Calculated properties

Ti2N2ClBr in Pmm2, +1.5% biaxial strain in the (001) plane by MACE-MPA-0+D3(BJ) (machine-learned potential) -> strain energy 4.995 meV atom⁻¹, ⟨σ_∥⟩ (tension positive) 3.067 GPa